DFT results

With r²SCAN, we obtain for In3Ga2AlN3As3 (Cm) a formation energy per atom of -0.26 eV atom⁻¹.
Calculations on the (101) face of tetragonal CaLa2O2 (I4/mmm) (thickness t = 12.0 Å) with HSE12 yield a density of states N(E) averaged over approximately EF ± 0.2 eV of 0.446 states/eV per atom.
Calculations on neutral interstitial Ar in trigonal AgTlSnF6 (P312) (27-atom supercell, elemental reference states) with AM05 (remark: doubtful: it includes the strain energy of another functional's geometry) yield a formation enthalpy of 0.67 eV.
Calculations on As incorporated on the Se sublattice (site 1 of 2) in trigonal Mo2VSe2Te4 (P3m1) (on 1 of 8 sublattice sites) with PBEsol+DMFT yield a largest screened d-shell local moment in the paramagnetic phase of 0.643 μ_B and a largest instantaneous d-electron local moment of 1.927 μ_B.
Calculations on tetragonal MgSnP (P4/nmm) with HSE (remark: doubtful: it includes the strain energy of another functional's geometry) yield a formation energy per atom of -0.34 eV atom⁻¹.
Calculations on neutral Al on the Ga site in orthorhombic ordered Ga0.25Al0.75P (Pmm2) (biaxially strained by -0.75% in the (100) plane ({110} in cubic notation), cell of 32 atoms) with PBEsol+D3(BJ) yield a median energy of optical excitations of 4.609 eV.
Calculations on the (110) surface of CuGaGe (F-43m) (10.2 Å film) with HISS+SOC yield a density of states N(E) averaged over approximately EF ± 0.2 eV of 0.324 states/eV per atom.
With SevenNet-0 (machine-learned potential), we obtain for the (11-20) face of trigonal CuZnTe2 (P3m1) (thickness t = 8.3 Å) a surface energy γ of 0.22 J m⁻².
With HSE06+D3, we obtain for a two-dimensional (2D) nanosheet of rhombohedral Bi2S2Te (R-3m) (2 monolayers) a cleavage energy of 0.23 J m⁻².
Calculations on In substituting for Ti in ZnTiN2 (Pna21) (1 in 8) with vdW-DF-cx (remark: doubtful: the moment doesn't fit the electron count, so bands are partly filled on this k-mesh) yield a net μ_spin per cell of 0.583 μ_B and a largest local magnetic moment (spin contribution) of 0.070 μ_B.
With AM05, we obtain for orthorhombic Ba6Au3As2P (Immm) (remark: doubtful) a hole effective mass (harmonic mean over directions) of 0.295 mₑ.
With PET-OMAD-S (machine-learned potential), we obtain for the (110) face of orthorhombic Sr2Pt2GaAl (Ibam) (thickness t = 11.4 Å) a surface energy γ of 0.80 J m⁻².
Calculations on the (10-10) surface of Rb2LiCrBr6 (P-3m1) (6.3 Å film) with PBEsol+SOC yield an E_vac − E_CBM of 3.79 eV.
With HSE, we obtain for triclinic Pt7SbS8 (P1) (well-separated dopants) (remark: doubtful: it includes the strain energy of another functional's geometry) an E_int of the pair (< 0 for attraction) of 0.306 eV.
With HSE, we obtain for B incorporated on the C sublattice (site 6 of 8) in monoclinic TiSi7C8 (Cm) (on 1 of 16 sublattice sites) a calculated max. energy gap near EF of 1.338 eV, a calculated energy gap between occupied and unoccupied states of 1.338 eV, a net μ_spin per cell of 1 μ_B and a largest local magnetic moment (spin contribution) of 0.362 μ_B.
Calculations on a neutral O vacancy (next to 1 Ge and 2 Hf) in monoclinic Hf2SnGeO8 (P2/m) (24-atom supercell, elemental reference states) with r²SCAN yield a formation enthalpy of 5.32 eV.